DFT results

Calculations on one impact of a neutral 25 eV O atom on bare monoclinic HfO2(-111) (incident along the normal, on a line that passes 0.80 Å from O 1.2 Å below the top and 1.59 Å from Hf 1.2 Å below the top, slab at 0 K, at the moment of the greatest force on the projectile) with r2SCAN+rVV10 on r2SCAN geometries (remark: not checked against measurements; one trajectory, not a mean) yield a potential energy (relative to the slab at rest and the projectile far away) of 7.43 eV.
With DD-r2SCAN, we obtain for the V_O–La_Zr center in ordered Hf0.5Zr0.5O2 (Pc, monoclinic) (O site, 1 Hf + 2 Zr neighbours at a mean 2.11 Å, net moment 0 μB at charge -1 and 1 μB at charge -2) (remark: one charge is never the lowest (negative U); such values missed their lab check) a vertical photoionization energy (electron release from charge -2) of 1.59 eV.
With optB88-vdW//rev-vdW-DF2, we obtain for Mo((CH3)3CN)2Cl2 adsorbed on Mo(110) precovered with 11.4 H per nm² (1.75 nm² cell) (remark: the same calculation in rev-vdW-DF2 missed its lab check on clean surfaces) an adsorption energy (negative if bound) of -4.25 eV.
Calculations on an O atom (bonded to 3 Al at 1.80 to 1.81 Å; 2.7 Å from the defect's centre; 0.5 Å into the amorphous Al2O3 from the interface) at interstitial H (charge -1; 1.4 Å into the amorphous SiO2 from the interface) in a stack of a-Al2O3/a-SiO2 stack with r2SCAN ΔSCF on HSE06 geometries (remark: atoms' shifts narrowly missed their lab check; one small model of the interface) yield a core-level O 1s binding-energy shift (relative to the mean line inside the amorphous Al2O3 without the defect) of 0.00 eV.
Calculations on the Y_Al–Si_Al center in alpha-alumina (R-3c, rhombohedral) (charge 0, spin 1/2, about C3 symmetry, nucleus: Y with 6 O at 2.14 to 2.17 Å, part of the defect, 2.78 Å from the atom with the most spin) with hybrid DFT (HSE06) (remark: this charge is never the stable one; the isotropic part lacks core polarization) yield a principal ⁸⁹Y hyperfine value (smallest in size) of -1.46 MHz, a principal ⁸⁹Y hyperfine value (middle in size) of -1.46 MHz and a principal ⁸⁹Y hyperfine value (largest in size) of -5.45 MHz.
Calculations on an In atom (bonded to 5 O; 3.76 Å from the defect) at interstitial H (charge -1; as H on metal; nearest metals In at 1.8 Å, In at 2.0 Å, In at 3.1 Å, In at 3.2 Å and In at 3.2 Å) in amorphous In2O3 with DFT (r2SCAN) (remark: not checked against measurements; a learned potential made the glass; usually not the lowest form at this charge; without the cell's charged background, about 0.2 eV higher per unit of positive charge; with the core hole its sign may differ) yield an initial-state In 1s binding-energy shift (relative to its element's mean in the defect-free film) of -0.17 eV and an initial-state In 1s binding-energy shift (relative to the same atom without the defect) of 0.01 eV.
With RPBE on rescaled PBEsol geometries, we obtain for a free-standing 1 nm thick (111) film of Ni (Fm-3m) (5 atomic layers, 300 K, current along [1-21]) (remark: not checked against measurements) a ballistic conductance per width (Fermi level shifted by -0.2 eV) of 18.6 G₀/nm, a ballistic conductance per width (Fermi level shifted by -0.1 eV) of 19.5 G₀/nm, a ballistic conductance per width (Fermi level shifted by +0.1 eV) of 20.6 G₀/nm and a ballistic conductance per width (Fermi level shifted by +0.2 eV) of 18.6 G₀/nm.
With DFT (r2SCAN), we obtain for a Ga atom (bonded to 4 O and 1 H; to 4 O without the defect; 1.78 Å from the defect) at an O vacancy holding one H (charge +1; as H on metal; the missing O was bonded to 1 Ga and 2 Zn; nearest metals Zn at 2.0 Å, Ga at 2.1 Å, Zn at 2.3 Å, Ga at 2.9 Å and Ga at 3.2 Å) in a-Ga-Zn-O (cation ratio Ga:Zn = 1:1) (remark: such values missed their lab check; a learned potential made the glass; the sign means little, as η is near 1) a quadrupole coupling C_Q of ⁷¹Ga of 22.4 MHz and a field-gradient asymmetry η of 0.93.
With TASK, we obtain for the Zn_In-H complex near the amorphous Al2O3/bixbyite In2O3(001) interface (at a depth of 3.9 Å from interface 1 in bixbyite In2O3) (remark: one site in one model; one charge is only metastable; involves a charge at which the stack's own anions bond to each other; its depth differs with its charge; the same calculation in HSE06 missed its lab check) a transition level above valence band of bixbyite In2O3 (+2/0) of -0.42 eV.
With DFT (r2SCAN), we obtain for Li diffusion along the coincidence interface of Rh(111) with Al-terminated α-Al2O3(0001) (matched at 3:1 surface cells, rotated by 30°, Al2O3 strained by -2.2% and -2.2%) (remark: this method missed its lab check; an idealized interface; the cell's two interfaces act on each other across the thin layer) a migration barrier of the pair of substitutional Li and a vacancy on Rh sites (along [-101]) of 1.61 eV, a migration barrier of the pair of substitutional Li and a vacancy on Rh sites (along [1-21]) of 1.61 eV, a migration barrier of the Li interstitial or interstitialcy (along [-101]) of 1.16 eV and a migration barrier of the Li interstitial or interstitialcy (along [1-21]) of 1.16 eV.
Calculations on a surface Zr atom (bonded to 6 O, and to Br of the adsorbate; 1.6 Å below the adsorbate-free surface's top heavy atom) beside intact adsorbed HBr on hydroxylated m-ZrO2(-111) slab with 4.5 bridge-bonded OH per nm² of surface (areal coverage of 0.75 per square nanometer) with PBEsol ΔSCF on r2SCAN+rVV10 geometries (remark: its lab check passed, but had no case like this; its calibration, in a metal, may not carry over; at best metastable, as a reacted form is lower; less sure for a transition metal in a compound) yield a core-level Zr 3d5/2 binding energy (from the vacuum level of the adsorbate-free surface, calibrated to one measured line) of 185.59 eV.
With DFT (r2SCAN), we obtain for an O atom (bonded to 2 Ga and 1 Zn at 1.85 to 1.87 Å) in amorphous In-Ga-Zn-O (In:Ga:Zn = 1:4:1) (quenched structure 7, no defects) (remark: such values missed their lab check; a learned potential made the glass) a quadrupole coupling C_Q of ¹⁷O of 4.25 MHz and a field-gradient asymmetry η of 0.23.
Calculations on an O atom (bonded to P of the surface) of adsorbed atomic O on clean (110) surface of InP (areal coverage of 0.68 per square nanometer) with HSE06 ΔSCF on r2SCAN+rVV10 geometries (remark: its lab check passed, but had no case like this) yield a core-level O 1s binding energy (from the vacuum level of the adsorbate-free surface, calibrated to one measured line) of 533.81 eV.
With HSE06 on r2SCAN geometries, we obtain for an In atom (bonded to 5 O at 2.11 to 2.30 Å) in a-In-Zn-O (cation ratio In:Zn = 2:1) (quenched structure 4, no defects) (remark: such values missed their lab check, which had only other elements; a learned potential made the glass; the sign means little, as η is near 1) a quadrupole coupling C_Q of ¹¹⁵In of 244 MHz.
With r2SCAN+rVV10, we obtain for Si2H6 on clean Cu(100) (molecular adsorbate, areal density 0.99 nm⁻²) (remark: this method missed its lab check; at best metastable, as a reacted form is lower in r2SCAN+rVV10) an adsorption energy (negative if bound) of -1.24 eV.
Calculations on atomic O adsorbed on Ru(0001) precovered with 1.3 hfac per nm² (1.59 nm² cell, hfac: hexafluoroacetylacetonate) with RPBE//rev-vdW-DF2 (remark: the same calculation in rev-vdW-DF2 missed its lab check on clean surfaces) yield a formation energy (against H2O(g) and H2(g)) of -0.25 eV.
Calculations on zinc blende ZnO with Li on 8.33% of the cation sites and Sc on 8.33% of the cation sites (stress-free, one quasi-random Zn40Li4Sc4O48 cell) with r2SCAN+rVV10 yield a mean Bader charge of Zn of 1.27 e, a mean Bader charge of Sc of 2.00 e, a mean Bader charge of Li of 0.89 e and a mean Bader charge of O of -1.30 e.
With optB88-vdW//rev-vdW-DF2, we obtain for CHCCHCHCO* → CHCHCCH* + CO* on Pt(111) (remark: the same calculation in rev-vdW-DF2 missed its lab check) an activation barrier from the adsorbed reactant of 0.64 eV.
With ωB97X-D3(BJ), we obtain for the gas-phase protolysis Nb(OH)2Cl3 + H2O → Nb(OH)3Cl2 + HCl a Nb-Cl distance (reacting bond in the first reactant) of 2.27 Å, a Nb-Cl Mayer bond order (reacting bond in the first reactant) of 1.07, a Hirshfeld charge on the Nb in the first reactant of 0.85 e, a H-O distance (reacting bond in the second reactant) of 0.96 Å and a H-O Mayer bond order (reacting bond in the second reactant) of 1.00.
With PBEsol ΔSCF on r2SCAN+rVV10 geometries, we obtain for a C atom (in C5H8N2; bonded to 3 H and N; one of 2 alike) of reacted 1,3-dimethylimidazol-2-ylidene (turned into C5H8N2O (with O from the slab, with no bond to the surface)) on clean (111) surface of Cu2O (areal coverage of 0.81 per square nanometer) (remark: its lab check passed, but had no case like this; another termination may be more stable; the surface is metastable, as it has a lower form; includes a rearrangement of the slab; other products may be lower) a core-level C 1s binding energy (from the vacuum level of the adsorbate-free surface, calibrated to one measured line) of 291.65 eV.
Calculations on the decomposition of CH3CHCH2* to CH2CHCH2* + H* over Al/Rh-terminated RhAl(110) in the presence of coadsorbed Al(CH3) (5.9 nm⁻²) (slab area 1.01 × 10⁻¹⁴ cm² per cell) with r2SCAN+rVV10//rev-vdW-DF2 (remark: the same calculation in rev-vdW-DF2 missed its lab check on clean surfaces' barriers; the layer rearranges into a higher form than its reference, and a lower one may exist; it binds differently on the clean surface) yield an energy of the transition state less that on the clean surface, both relative to the gas of 2.86 eV.
With PBEsol + Kubo-Greenwood, we obtain for Nb randomly substituted for Ta in Ta (tantalum) (Im-3m, cubic) (6.0 defects per 100 lattice sites, static lattice, directionally averaged) (remark: spin-orbit coupling, which is left out, would probably raise it) a residual resistivity of 0.91 μΩ cm and a residual resistivity per defect concentration of 0.15 μΩ cm per % of sites.
With r2SCAN+rVV10 on rescaled r2SCAN geometries, we obtain for F bound to the Mo vacancy in MoP (molybdenum phosphide) (P-6m2, hexagonal) (remark: not checked against measurements) a log10 of the vacancies per host atom needed to trap half of the F (100 °C) of -28.1, a log10 of the vacancies per host atom needed to trap half of the F (400 °C) of -16.1 and a log10 of the vacancies per host atom needed to trap half of the F (800 °C) of -10.5.
With TASK on r2SCAN+rVV10 geometries, we obtain for an MFM capacitor at V = 0 (film: Pca21 Hf0.5Zr0.5O2 (001), both electrodes: TiN (111) with Ti termination) (8 cation planes thick, ordered alloy, rock-salt TiN strained to fit the film, abrupt single-domain model, polarization counted from cubic fluorite, with Zr in place of all the outermost cations at its top interface, polarized toward the top interface) (remark: the same calculation in HSE06 missed its lab check; electrons in the film probably pin an interface's barrier) an electron barrier (interface that the polarization points away from) of 1.06 eV, an electron barrier (interface that the polarization points toward) of 0.38 eV, a hole barrier (interface that the polarization points away from) of 4.27 eV and a hole barrier (interface that the polarization points toward) of 4.95 eV.
Calculations on the transition state of the gas-phase addition MoOCl4 + SiH3N(CH3)2 → Mo(N(CH3)2)(SiH3O)Cl4 (singlet PES) with ωB97X-D3(BJ) yield a Si-N distance (breaking bond) of 2.30 Å, a Si-N Mayer bond order (breaking bond) of 0.27, a Mo-N distance (forming bond) of 2.08 Å, a Mo-N Mayer bond order (forming bond) of 0.77, a Si-O distance (forming bond) of 1.74 Å and a Si-O Mayer bond order (forming bond) of 0.78.
With r2SCAN-D4/SMD//B3LYP-D4 with 12 explicit outer waters, we obtain for the aqueous acid–base equilibrium [Au(C5H7O2)(H2O)] ⇌ H⁺ + [Au(C5H7O2)(OH)]⁻ (ligand, in any protonation state: acetylacetonate) (remark: the same calculation in ωB97M-V/SMD missed its lab check; the method's mean absolute error on like measurements is 2.6 log units) a pKa at 25 °C of 6.4.
With optB88-vdW//rev-vdW-DF2, we obtain for the surface reaction CH3NCH_ads → CH3N_ads + CH_ads on NiAl(100), Al termination (remark: not checked against measurements) a reaction energy (each species adsorbed separately) of -0.13 eV.
With r2SCAN+rVV10, we obtain for the ligand transfer F* + SOCl2 → Cl* + SOFCl, which hands Cl to a top Zr atom (originally bonded to 6 F) on β-ZrF4(100) (1.54 nm² cell) (remark: not checked against measurements) an adsorption energy before reaction (negative if bound) of -1.08 eV, a reaction energy (from the separated reactants to the separated products) of 0.20 eV, a reaction energy (from the separated reactants to the adsorbed products, before desorption) of -0.25 eV and a desorption energy of the gaseous product of 0.45 eV.
With LC-ωPBE-D3(BJ)/SMD//B3LYP-D4, we obtain for H3PO4 attack on a Ga(OH)2(H2O)-PH2 cluster representing GaP with Ga–P bond rupture in aqueous medium (without additional explicit water molecules, etchant 1 mol L⁻¹, route in which the metal binds the incoming group first) (remark: this method missed its lab check; the metal has fewer neighbors than in many solids, so may react far more easily than its film; the metal may hold too few waters; ωB97M-V's barriers on metals are below measured ones) a Gibbs energy barrier at 25 °C (largest rise from the reactants or any minimum reached first) of 47.5 kJ/mol and a log10 of the Eyring rate per bond in s⁻¹ (25 °C, 1 mol/L of etchant) of 4.5.
With transition-state theory on r2SCAN+rVV10, we obtain for the reaction Si2Cl6(g) + H* → SiCl3* + SiHCl3(g) (exchange with a surface group; the two bonds swap partners) at a surface Ge atom on hydrogen-covered germanium (110) surface (slab model with a 1.36 nm² lateral cell) (remark: not checked against measurements) a log10 of the rate of crossing the barrier in s⁻¹ (from the gas at 1 Torr, per free site, 300 °C) of -18.7, a log10 of the rate of crossing the barrier in s⁻¹ (from the gas at 1 Torr, per free site, 400 °C) of -15.8, a log10 of the rate of crossing the barrier in s⁻¹ (from the gas at 1 Torr, per free site, 500 °C) of -13.7, a log10 of the rate constant of crossing the barrier in s⁻¹ (from the adsorbed state, 300 °C) of -9.2, a log10 of the rate constant of crossing the barrier in s⁻¹ (from the adsorbed state, 400 °C) of -6.1 and a log10 of the rate constant of crossing the barrier in s⁻¹ (from the adsorbed state, 500 °C) of -3.7.
With hybrid DFT (HSE06), we obtain for Mn on Al's site in wurtzite AlN (P63mc) (charge +2, spin 1, about C3v symmetry, nucleus: Al with 4 N at 1.87 to 1.97 Å, 3.12 Å from the atom with the most spin, mean of 3 alike) (remark: the isotropic part lacks core polarization) a principal ²⁷Al hyperfine value (smallest in size) of 4.43 MHz, a principal ²⁷Al hyperfine value (middle in size) of 4.67 MHz and a principal ²⁷Al hyperfine value (largest in size) of 7.71 MHz.
With LAK on r2SCAN geometries, we obtain for an O atom (bonded to 2 In and 1 Zn; 3.79 Å from the defect) at an O vacancy (charge +2; the missing O was bonded to 1 Ga and 2 Zn; nearest metals Zn at 2.1 Å, Ga at 2.1 Å, Zn at 2.9 Å, In at 2.9 Å and Ga at 3.1 Å) in amorphous InGaZnO4 (cooled at 3 K/ps) (remark: such values missed their lab check; a learned potential made the glass; includes a lasting rearrangement of the glass) a quadrupole coupling C_Q of ¹⁷O of 4.23 MHz.